r²SCAN molecular dynamics predicts that the recoil ejection of W from the surface of uncovered W(211) substrate (outermost tungsten atom, bonded to 8 W neighbors in the surface, launched outward along the normal with 10.59 eV, 0.98 nm² surface cell at 0 K, one trajectory) has a W restoring force (t = 16.35 fs) of 4.86 eV/Å, a W restoring force (t = 35.12 fs) of 4.35 eV/Å, a W restoring force (t = 53.43 fs) of 3.32 eV/Å, a W restoring force (t = 79.5 fs) of 2.58 eV/Å, a W restoring force (t = 111.63 fs) of 1.84 eV/Å and a W restoring force (t = 147.63 fs) of 1.26 eV/Å.